DFT results

1. monoclinic LuTaO4 in P2/c, #13: DFT (PBE) average nearest-neighbor distance around Lu (CN = 8) 2.443 angstrom